Computed values

Crystal & Symmetry & System & Theory & Remark & Result \\
\hline
amorphous HfO2 with 6.7×10¹⁴ OH/cm² & - & reaction MoO2Cl2 → MoO2Cl* + Cl* at a full inhibitor layer of (dimethylamino)trimethylsilane (bound by SiMe3(NMe2) + H* → SiC3H9* + C2H7N; 2.5 per nm²), 10 Pa gas pressure, 1.19 nm² cell & transition-state theory on rev-vdW-DF2//r2SCAN+rVV10 & not checked against measurements; in the adsorbed product the ligand only bridges to the surface; one patch of a glass that a learned potential made; the product can fall back, so it assumes a further step that takes 1 s; with estimated vibrations & log10 of the net rate per site in s⁻¹, ignoring competing reactions (250 °C) -13.3; log10 of the net rate per site in s⁻¹, ignoring competing reactions (400 °C) -13.4; log10 of the net rate per site in s⁻¹, ignoring competing reactions (550 °C) -13.4 \\
Ag on the Al site at the Σ3 (112)[1-10] symmetric tilt grain boundary of CsCl-type RuAl & - & number of solute atoms per unit GB area = 2.29 nm⁻² & r2SCAN & a lower, rearranged form isn't counted & shortest Ag-Al distance 2.55 Å; shortest Ag-Ru distance 2.64 Å; Bader charge of the Ag solute -0.42 e; expansion normal to the boundary, relative to the clean one 0.03 Å \\
aqueous conversion of [Ba(H2O)9]²⁺ (capped square antiprismatic, singlet) to [Ba(H2O)7]²⁺ (capped trigonal prismatic, singlet) & - & equation balanced using liquid H2O & LC-ωPBE-D3(BJ)/SMD//B3LYP-D4 with no outer waters & not checked against measurements & standard Gibbs energy change at 25 °C -6.2 kJ/mol \\
wurtzite GaN with Be on 4.17% of the cation sites and Sn on 4.17% of the cation sites & - & stress-free, one quasi-random Ga44Be2Sn2N48 cell, single domain & LDA & not checked against measurements & piezoelectric constant e33 0.82 C/m²; piezoelectric constant e31 -0.47 C/m²; piezoelectric constant e15 -0.32 C/m²; piezoelectric constant e31,f of a clamped film -0.67 C/m² \\
α-cristobalite SiO2(101) with 4.9 Si-CH3 per nm² & - & F atom (bonded to Si of the surface) of reacted XeF2 (split into CH3FXe (with CH3 from the slab, with no bond to the surface) and F (on Si)), coverage 0.61 per nm² & r2SCAN ΔSCF on r2SCAN+rVV10 geometries & not checked against measurements; other products may be lower & core-level F 1s binding-energy shift (relative to F bonded to Xe in gaseous XeF2) 0.35 eV; initial-state part of the F 1s shift (relative to F bonded to Xe in gaseous XeF2) 0.11 eV; final-state (screening) part of the F 1s shift (relative to F bonded to Xe in gaseous XeF2) 0.24 eV \\
a-InGaZnO (In:Ga:Zn = 2:1:1) & - & In atom (neighbours O at 2.13, 2.15, 2.16, 2.17, 2.21 and 2.56 Å; nearest metal Ga at 3.03 Å; 4.56 Å from the defect) at an O vacancy (charge +1; the missing O was bonded to 1 In, 1 Ga and 1 Zn; nearest metals Ga at 1.6 Å, In at 2.3 Å, Zn at 2.6 Å, Ga at 3.4 Å and Zn at 3.5 Å) & HSE06 on r2SCAN geometries & not checked against measurements; a learned potential made the glass; this method's Ga and In couplings were 30 to 70% too small in two measured radicals; the isotropic part lacks core polarization; this form is never the stable one in HSE06 & isotropic ¹¹⁵In hyperfine coupling 43.6 MHz; principal ¹¹⁵In hyperfine value (smallest in size) 42.1 MHz; principal ¹¹⁵In hyperfine value (middle in size) 42.4 MHz; principal ¹¹⁵In hyperfine value (largest in size) 46.2 MHz \\
wurtzite AlN containing 27.1 at.% scandium relative to total cations & - & (0001) film, εxx = εyy = -1%, single SQS cell (Al35Sc13N48) & r2SCAN+rVV10 & - & mean Born effective charge of Al (perpendicular to c) 2.61 e; mean Born effective charge of Al (along c) 2.73 e; mean Born effective charge of Sc (perpendicular to c) 3.00 e; mean Born effective charge of Sc (along c) 3.18 e; mean Born effective charge of N (perpendicular to c) -2.72 e; mean Born effective charge of N (along c) -2.85 e \\
gas-phase reaction Sb(SiMe3)3 → Sb(SiMe3)2 + SiMe3 & - & - & CCSD(T)//PBE0-D3(BJ) & - & bond dissociation enthalpy at 298 K 271.9 kJ/mol \\
Si0.5Ge0.5(100)-(2×1) with the dangling bond of every dimer atom saturated by one H & - & O atom (in C5H9O2; bonded to C, and to Si of the surface; accepting an H bond from O) of reacted acetylacetone (enol) (turned into C5H9O2 (with H from the slab, on Si)), surface coverage 0.82 nm⁻² & PBEsol ΔSCF on r2SCAN+rVV10 geometries & one random arrangement of the alloy; other products may be lower & core-level O 1s binding energy (from the vacuum level of the adsorbate-free surface, calibrated to one measured line) 536.41 eV \\
the reaction SiCl3OH* → SiCl2OH* + Cl* on Si-terminated Mo3Si(110) & - & - & harmonic transition-state theory on rev-vdW-DF2 & this method missed its lab check on barriers; DFT didn't follow the whole path & log10 of the forward rate constant in s⁻¹ (200 °C) 9.5; log10 of the forward rate constant in s⁻¹ (300 °C) 9.9; log10 of the forward rate constant in s⁻¹ (400 °C) 10.2; log10 of the backward rate constant in s⁻¹ (300 °C, per site at unit coverages) 1.8; log10 of the reaction probability per collision from the gas (300 °C) -2.5 \\
gas-phase reaction GaH2(OH) → GaH + H2O & - & - & r2SCAN-D4//PBE0-D3(BJ) & not checked against measurements & reaction enthalpy at 298 K 145.6 kJ/mol \\
nitrided SiO2 on Si0.75Ge0.25(110) strained to Si & - & mean line of the regular Ge atoms inside the Si0.75Ge0.25 in a stack & HSE06 ΔSCF & one small model of the interface & difference of the Ge 2p binding energy from that of gaseous GeH4 (the solid's counted from the valence band maximum of Si0.75Ge0.25, and the gas's from the vacuum level) -7.94 eV \\
4H-silicon carbide & P63mc & (H_i + Al_Si) complex, 4H polytype, charge 0, Cs symmetry, local vibrational mode: the highest of 4, mainly a stretch of C-H & PBEsol at r2SCAN's lattice & rough, as the stretch pulls hard on its neighbours & harmonic wavenumber 2663 cm-1 \\
gaseous GaMe(NH2) & - & name: amido(methyl)gallium & binary-encounter-Bethe (BEB) theory on Hartree-Fock orbitals with an ωB97M-V threshold & not checked against measurements & electron-impact ionization rate coefficient (Maxwellian electrons, kT = 2 eV) 5.1e-16 m³/s; electron-impact ionization rate coefficient (Maxwellian electrons, kT = 3 eV) 2.9e-15 m³/s; electron-impact ionization rate coefficient (Maxwellian electrons, kT = 5 eV) 1.5e-14 m³/s; electron-impact ionization rate coefficient (Maxwellian electrons, kT = 10 eV) 6.7e-14 m³/s \\
NiAl-on-NiAl(110) thermal ALD (Al/Ni-terminated starting surface, Ni(PF3)4 pulse then Al(CH3)3 pulse) & - & doses: 10 Pa for 2 s then 100 Pa for 10 s, with 5 s purges & a mean-field microkinetic model on RPBE//rev-vdW-DF2 (worse than guessing on published processes) & this model missed its lab check; saturation is unsure, as dense layers rebuild the surface; no growth of NiAl; that may be false, as this functional puts deposition too far uphill & net Al growth per cycle (100 °C) 0.00 atoms/nm²; net Ni growth per cycle (100 °C) 0.00 atoms/nm² \\
clean GaN(10-10) & - & surface N atom (bonded to 3 Ga, and to C of the adsorbate; 0.1 Å above the adsorbate-free surface's top heavy atom) beside reacted InMe3 (split into CH3In (on Ga and N), CH3 (on N) and CH3 (on Ga)), surface coverage 1.01 nm⁻² & r2SCAN ΔSCF on r2SCAN+rVV10 geometries & its lab check passed, but had no case like this; other products may be lower & core-level N 1s binding energy (from the vacuum level of the adsorbate-free surface, calibrated to one measured line) 402.76 eV; core-level N 1s binding-energy shift (relative to the substrate's own line) 0.97 eV; initial-state part of the N 1s shift (relative to the substrate's own line) 0.58 eV; final-state (screening) part of the N 1s shift (relative to the substrate's own line) 0.39 eV \\
ZnInGaO4 & R3m & Nb on Zn's site, ordered model, charge +3, no free-carrier scattering, averaged over directions & r2SCAN + T-matrix and Boltzmann transport & this method missed its lab check on dopants that give free carriers; the defect's scattering is probably a little low; the real, disordered material conducts heat much less well & lattice thermal conductivity at 300 K (1e17 defects/cm³) 24.7 W/(m K); lattice thermal conductivity at 300 K (1e18 defects/cm³) 24.5 W/(m K); lattice thermal conductivity at 300 K (1e19 defects/cm³) 23.1 W/(m K); lattice thermal conductivity at 300 K (1e20 defects/cm³) 17.6 W/(m K); lattice thermal conductivity at 300 K (1e21 defects/cm³) 9.40 W/(m K) \\
BH3 adsorbed on amorphous Al2O3 with 7.2 OH per nm² & - & coverage 0.90 per nm², intact & r2SCAN+rVV10 & not checked against measurements; one small patch, and a learned potential made the glass; counts from the monomer, though the vapour can be largely dimers; the surface is metastable, as it has a lower form; a bond of the surface opens & adsorption energy (negative if bound) -1.72 eV \\
an isolated pair of neutral Ti and Cr atoms & - & lowest electronic state found, relative to the separate atoms & scalar-relativistic r2SCAN & not checked against measurements; r2SCAN's free Ti atom has a configuration that isn't the lowest in CCSD(T) & interaction energy (1.4 Å apart) 3.280 eV; interaction energy (1.5 Å apart) 0.894 eV; interaction energy (1.6 Å apart) -0.074 eV; interaction energy (1.8 Å apart) -0.741 eV \\
orthorhombic SrSn4 & Cmcm & r2SCAN cell and atomic positions, with b > c > a & PBEsol + Boltzmann transport with a constant mean free path & not checked against measurements & transverse orbital magnetoresistance Δρ/ρ (averaged over three axes, with field times mean free path at 100 T nm) 6.8 %; transverse orbital magnetoresistance Δρ/ρ (averaged over three axes, with field times mean free path at 1000 T nm) 140 %; longitudinal orbital magnetoresistance Δρ/ρ (averaged over three axes, with field times mean free path at 100 T nm) 3.2 %; longitudinal orbital magnetoresistance Δρ/ρ (averaged over three axes, with field times mean free path at 1000 T nm) 47 % \\
gaseous GaH2F & - & - & rev-vdW-DF2//r2SCAN+rVV10 & only r2SCAN+rVV10 has a lab check's verdict & dimerisation energy (per dimer, negative if bound) -1.53 eV \\
SiBr3CH3 adsorbed on the (110) facet of tetragonal-phase MoSi2 terminated by molybdenum and silicon & - & - & detailed balance with unit sticking on RPBE//rev-vdW-DF2 & the same calculation in rev-vdW-DF2 missed its lab check on binding energies & log10 of the desorption rate constant in s⁻¹ (200 °C) 10.1; log10 of the desorption rate constant in s⁻¹ (300 °C) 11.3; log10 of the desorption rate constant in s⁻¹ (400 °C) 12.1 \\
Ga-Zn-O in the amorphous phase (Ga:Zn at. ratio 5:1) & - & H atom (neighbours Ga at 1.61 Å (which has 3 O), Zn at 1.85 Å (4 O); nearest O at 2.41 and 2.73 Å) at an O vacancy holding one H (charge 0; as H on metal; the missing O was bonded to 2 Ga and 1 Zn; nearest metals Ga at 1.6 Å, Ga at 1.8 Å, Zn at 2.2 Å, Ga at 2.9 Å and Ga at 3.1 Å) & LAK on r2SCAN geometries & a learned potential made the glass; it may ionize in a larger cell; this form is never the stable one in HSE06 & net s spin on the atom (in its PAW sphere) 0.052 electrons \\
a-InGaZnO (In:Ga:Zn = 4:2:3) & - & In atom (bonded to 6 O; 3.59 Å from the defect) at interstitial H (charge -1; as H on metal; nearest metals In at 1.8 Å, In at 2.2 Å, Zn at 2.4 Å, In at 2.5 Å and In at 3.1 Å) & r2SCAN & not checked against measurements; a learned potential made the glass; usually not the lowest form at this charge; without the cell's charged background, about 0.2 eV higher per unit of positive charge; with the core hole its sign may differ & initial-state In 1s binding-energy shift (relative to its element's mean in the defect-free film) -0.66 eV; initial-state In 1s binding-energy shift (relative to the same atom without the defect) -0.15 eV \\